crystal & system & method & remark & result \\
\hline
substitutional W on the Rh site 0.5 Å below the Si-terminated (011) surface of MnP-type RhSi & crystal axes b, a, c in order of increasing length & rev-vdW-DF2 & this method missed its lab check on pure metals & W_Rh defect formation energy with chemical potentials from solid W and solid Rh 2.83 eV; energy of the impurity at this site relative to the same kind of site 3.3 Å deep (negative means more stable here) 0.42 eV \\
substitutional N at the Al site 4.3 Å below the Al/Rh-terminated RhAl(110) surface & nitrogen relaxes away from the ideal site & BEEF-vdW on rescaled rev-vdW-DF2 geometries & the same calculation in rev-vdW-DF2 missed its lab check on pure metals & substitutional incorporation energy (N source: gaseous NH$_3$ minus 3/2 H$_2$, Al sink: crystalline Al) 5.85 eV \\
Ru in place of one Mo atom 4.1 Å below the Si-terminated Mo3Si(110) surface & - & BEEF-vdW on rescaled rev-vdW-DF2 geometries & the same calculation in rev-vdW-DF2 missed its lab check on pure metals & Ru_Mo defect formation energy with chemical potentials from solid Ru and solid Mo 0.43 eV \\
substitutional Ti at the Ta site 4.2 Å below the Si-terminated TaSi$_2$(10$\bar{1}$2) surface & - & RPBE on rescaled rev-vdW-DF2 geometries & the same calculation in rev-vdW-DF2 missed its lab check on pure metals & Ti_Ta defect formation energy with chemical potentials from solid Ti and solid Ta -0.17 eV \\
single In-for-Si substitution in the top atomic layer of the Si-terminated (112) facet of tetragonal-phase WSi$_2$ & - & RPBE on rescaled rev-vdW-DF2 geometries & the same calculation in rev-vdW-DF2 missed its lab check on pure metals & substitutional incorporation energy (In source: gaseous InH$_3$ minus 3/2 H$_2$, Si sink: crystalline Si) -1.83 eV; energy of the impurity at this site relative to the same kind of site 4.4 Å deep (negative means more stable here) -2.65 eV \\
P in place of one Ni atom in the top plane of the ferromagnetic Ni(111) surface & - & BEEF-vdW on rescaled rev-vdW-DF2 geometries & the same calculation in rev-vdW-DF2 missed its lab check on pure metals & substitution energy of P for Ni (P referenced to gas-phase PH$_3$ minus 3/2 H$_2$, Ni to ferromagnetic bulk Ni) -1.80 eV; energy of the impurity at this site relative to the same kind of site 4.0 Å deep (negative means more stable here) -0.79 eV \\
substitutional Al at the Ir site 0.6 Å below the Si-terminated IrSi(011) surface & off-site relaxation of Al, indices for a cell with b < a < c & r2SCAN+rVV10 on rescaled rev-vdW-DF2 geometries & the same calculation in rev-vdW-DF2 missed its lab check on pure metals & Al_Ir defect formation energy with chemical potentials from solid Al and solid Ir 0.55 eV \\
substitutional Zn at the Al site 4.4 Å below the Al/Ir-terminated IrAl(110) surface & - & rev-vdW-DF2 & this method missed its lab check on pure metals & Zn_Al defect formation energy with chemical potentials from solid Zn and solid Al 1.35 eV \\
Cu(111) slab with a single Ir-for-Cu substitution at 4.1 Å depth & - & r2SCAN+rVV10 on rescaled rev-vdW-DF2 geometries & the same calculation in rev-vdW-DF2 missed its lab check on pure metals & Ir_Cu defect formation energy with chemical potentials from solid Ir and solid Cu 0.17 eV \\
B_Si in CoSi$_2$(110) (Co/Si-terminated, site depth 1.9 Å) & - & rev-vdW-DF2 & this method missed its lab check on pure metals & substitutional incorporation energy (B source: gaseous BH$_3$ minus 3/2 H$_2$, Si sink: crystalline Si) 0.04 eV; energy of the impurity at this site relative to the same kind of site 3.8 Å deep (negative means more stable here) -0.28 eV \\
Pd(111) slab with a single I-for-Pd substitution at 4.5 Å depth & - & rev-vdW-DF2 & this method missed its lab check on pure metals & E$_f$(I_Pd) vs. HI(g) − 0.5 H$_2$(g) and solid Pd 0.22 eV \\
Ta_Mo defect 1.1 Å beneath the Si-terminated surface of tetragonal MoSi$_2$(112) & - & RPBE on rescaled rev-vdW-DF2 geometries & the same calculation in rev-vdW-DF2 missed its lab check on pure metals & Ta_Mo defect formation energy with chemical potentials from solid Ta and solid Mo 0.32 eV; energy of the impurity at this site relative to the same kind of site 5.0 Å deep (negative means more stable here) -0.23 eV \\
Al in place of one Co atom 4.1 Å below the Al/Co-terminated CoAl(110) surface & - & BEEF-vdW on rescaled rev-vdW-DF2 geometries & the same calculation in rev-vdW-DF2 missed its lab check on pure metals & substitution energy of Al for Co relative to solid Al and ferromagnetic bulk Co 1.71 eV \\
As_Cu defect 1.0 Å beneath the Al-terminated (001) surface of θ-CuAl$_2$ & arsenic relaxes away from the ideal site & BEEF-vdW on rescaled rev-vdW-DF2 geometries & the same calculation in rev-vdW-DF2 missed its lab check on pure metals & substitutional incorporation energy (As source: gaseous AsH$_3$ minus 3/2 H$_2$, Cu sink: crystalline Cu) -1.05 eV; energy of the impurity at this site relative to the same kind of site 3.5 Å deep (negative means more stable here) -1.76 eV \\
Rh in place of one Al atom in the top plane of the Al/Ni-terminated NiAl(110) surface & - & RPBE on rescaled rev-vdW-DF2 geometries & the same calculation in rev-vdW-DF2 missed its lab check on pure metals & Rh_Al defect formation energy with chemical potentials from solid Rh and solid Al 1.22 eV; energy of the impurity at this site relative to the same kind of site 4.2 Å deep (negative means more stable here) 0.16 eV \\
substitutional B at a lattice site 2.2 Å below the stepped Ir(211) surface & boron relaxes away from the ideal site & RPBE on rescaled rev-vdW-DF2 geometries & the same calculation in rev-vdW-DF2 missed its lab check on pure metals; metastable, as the impurity lies over 1 eV lower away from the site & substitutional incorporation energy (B source: gaseous BH$_3$ minus 3/2 H$_2$, Ir sink: crystalline Ir) 0.05 eV; energy of the impurity at this site relative to the same kind of site 4.6 Å deep (negative means more stable here) -0.63 eV \\
substitutional O at the Zr site 4.6 Å below the Si-terminated ZrSi$_2$(021) surface & axes c < a < b, O relaxes off the site & rev-vdW-DF2 & this method missed its lab check on pure metals & substitution energy of O for Zr (O referenced to gas-phase H$_2$O minus H$_2$, Zr to solid Zr) 4.12 eV \\
As in place of one Ru atom 0.7 Å below the Ru(10-10) surface & As relaxes off the site & r2SCAN+rVV10 on rescaled rev-vdW-DF2 geometries & the same calculation in rev-vdW-DF2 missed its lab check on pure metals & substitutional incorporation energy (As source: gaseous AsH$_3$ minus 3/2 H$_2$, Ru sink: crystalline Ru) -2.12 eV; energy of the impurity at this site relative to the same kind of site 4.6 Å deep (negative means more stable here) -2.37 eV \\
amorphous W$_{64}$B$_{20}$N$_{16}$ with one W atom replaced by Ir & avg. over sites & PBEsol on r2SCAN geometries & not checked against measurements; a learned potential made the glass & site-substitution energy against elemental bulk Ir and W -0.04 eV \\
Zn on Ti's site in amorphous TiN & mean over sites & RPBE on r2SCAN geometries & not checked against measurements; a learned potential made the glass & site-substitution energy against elemental bulk Zn and Ti 2.96 eV \\
In substituting for one Si atom at a depth of 3.0 Å in Si-terminated NiSi$_2$(111) & - & r2SCAN+rVV10 on rescaled rev-vdW-DF2 geometries & the same calculation in rev-vdW-DF2 missed its lab check on pure metals & substitutional incorporation energy (In source: gaseous InH$_3$ minus 3/2 H$_2$, Si sink: crystalline Si) -1.21 eV; energy of the impurity at this site relative to the same kind of site 4.6 Å deep (negative means more stable here) -0.06 eV \\
amorphous Ru$_{50}$Zr$_{50}$ with one Zr atom replaced by Rh & avg. over sites & PBEsol on r2SCAN geometries & not checked against measurements; a learned potential made the glass; only 1 site gave a value & site-substitution energy against elemental bulk Rh and Zr 1.17 eV \\
substitutional Zn at the Ru site 1.3 Å below the Al-terminated RuAl(100) surface & - & rev-vdW-DF2 & this method missed its lab check on pure metals & Zn_Ru defect formation energy with chemical potentials from solid Zn and solid Ru 1.16 eV; energy of the impurity at this site relative to the same kind of site 4.3 Å deep (negative means more stable here) 0.77 eV \\
Rh(110) slab with a single N-for-Rh substitution at 5.2 Å depth & nitrogen relaxes away from the ideal site & rev-vdW-DF2 & this method missed its lab check on pure metals & substitutional incorporation energy (N source: gaseous NH$_3$ minus 3/2 H$_2$, Rh sink: crystalline Rh) 3.39 eV \\
S substituting for one Al atom at a depth of 5.3 Å in Al-terminated Al$_3$Ta(110) & - & BEEF-vdW on rescaled rev-vdW-DF2 geometries & the same calculation in rev-vdW-DF2 missed its lab check on pure metals & substitution energy of S for Al (S referenced to gas-phase H$_2$S minus H$_2$, Al to solid Al) 1.86 eV \\
substitutional Ga at a lattice site 4.0 Å below the stepped Mo(321) surface & - & rev-vdW-DF2 & this method missed its lab check on pure metals & substitutional incorporation energy (Ga source: gaseous GaH$_3$ minus 3/2 H$_2$, Mo sink: crystalline Mo) -1.52 eV \\
Ir_Ti defect 1.0 Å beneath the Si-terminated (111) surface of C54-TiSi$_2$ & a < b < c setting & rev-vdW-DF2 & this method missed its lab check on pure metals; the clean surface is partly reconstructed & Ir_Ti defect formation energy with chemical potentials from solid Ir and solid Ti -0.04 eV; energy of the impurity at this site relative to the same kind of site 4.7 Å deep (negative means more stable here) -1.06 eV \\
substitutional Ru at the Nb site 4.1 Å below the Si-terminated NbSi$_2$(10$\bar{1}$2) surface & - & r2SCAN+rVV10 on rescaled rev-vdW-DF2 geometries & the same calculation in rev-vdW-DF2 missed its lab check on pure metals & Ru_Nb defect formation energy with chemical potentials from solid Ru and solid Nb 0.77 eV \\
Si filling a single Ni vacancy 4.4 Å beneath the δ-Ni$_2$Si(100) surface with Ni termination & crystal axes b, a, c in order of increasing length & r2SCAN+rVV10 on rescaled rev-vdW-DF2 geometries & the same calculation in rev-vdW-DF2 missed its lab check on pure metals; the clean slab may be magnetic & substitution energy of Si for Ni relative to solid Si and ferromagnetic bulk Ni 1.53 eV \\
W(100) slab with a single Pt-for-W substitution at 4.6 Å depth & - & r2SCAN+rVV10 on rescaled rev-vdW-DF2 geometries & the same calculation in rev-vdW-DF2 missed its lab check on pure metals & Pt_W defect formation energy with chemical potentials from solid Pt and solid W 0.84 eV \\
substitutional Zn at the Ni site 1.7 Å below the Ni/Si-terminated NiSi(111) surface & crystal axes b, a, c in order of increasing length & rev-vdW-DF2 & this method missed its lab check on pure metals; metastable, as the impurity lies lower away from the site & substitution energy of Zn for Ni relative to solid Zn and ferromagnetic bulk Ni 1.68 eV; energy of the impurity at this site relative to the same kind of site 4.0 Å deep (negative means more stable here) -0.34 eV \\
CsCl-type RuSi(110) slab with one I-for-Ru substitution 4.2 Å below its Ru/Si-terminated surface & - & BEEF-vdW on rescaled rev-vdW-DF2 geometries & the same calculation in rev-vdW-DF2 missed its lab check on pure metals & E$_f$(I_Ru) vs. HI(g) − 0.5 H$_2$(g) and solid Ru 7.64 eV \\